Calculated properties

Task: estimate the MACE-MPA-0 (machine-learned potential) result for Mo substituting for Zr in MnFeZrSi2 (space group I-4m2) (1 in 5).
Answer: substitutional energy 2.3 eV

Q: What does HSE give for titanium on the tantalum site in intermetallic TaRuNiCu (space group Pmmm, #47) (1 in 8)?
A: The mean density of states in a window of roughly ±0.4 eV centred on EF is 0.168 states/eV per atom.

Q: What does optB88-vdW give for zirconium on the tantalum site (site 1 of 2) in 6R-TaSe2 (space group R3m, #160) (1 in 8) (remark: doubtful: the cells may differ in a second way, such as a distortion that only some of them made, so their differences needn't come from the stated change)?
A: The mean density of states in a window of roughly ±0.4 eV centred on EF is 0.503 states/eV per atom.

Task: estimate the PBEsol+U+SOC result for the (0 1 0) face of europium hydride (EuH2) (space group Pnma, #62) (5.4 Å film).
Answer: IP 2.3 eV

Q: What does r²SCAN+rVV10+SOC give for the (11-20) surface of Zn5SSe3Te (space group R3m) (6.0 Å film) (remark: doubtful: it includes the strain energy of another functional's geometry)?
A: The E_surf is 0.5 J m⁻².

Q: What does SevenNet-0 (machine-learned potential) give for intermetallic Zr4Nb2Fe3Zn3 (space group C2/m, #12)?
A: The bulk modulus K is 143 GPa.

Q: What does r²SCAN give for neutral antisite lanthanum on the strontium sublattice in intermetallic Sr2LaCu9 (space group C2/m, #12) (36-atom cell, from the pure elements)?
A: The defect formation energy is -0.4 eV.

Task: estimate the vdW-DF3-opt1 result for the (10-10) face of cesium gold oxide (Cs3AuO) (space group P63/mmc, #194) (20.1 Å film).
Answer: IP 3.2 eV

Q: What does GGA-PBEsol give for the (11-20) face of KMnSbI6 (space group P312, #149) (15.1 Å film)?
A: The E_surf is 0.1 J m⁻².

Task: estimate the GGA-PBEsol result for neutral antisite zirconium on the hafnium sublattice in intermetallic HfZr2Zn3 (space group P4/mmm, #123) (24-atom cell).
Answer: mean density of states in a window of roughly ±0.4 eV centred on EF 0.486 states/eV per atom

Task: estimate the HISS result for the (1 0 0) face of potassium palladium telluride (K2PdTe2) (space group Immm, #71) (8.0 Å film).
Answer: WF 3.3 eV

Q: What does GGA-PBEsol give for a thin (10-10)-oriented layer of intermetallic WRu5 (about 8 Å thick ({11-20} on the underlying hexagonal axes))?
A: The WF is 4.5 eV.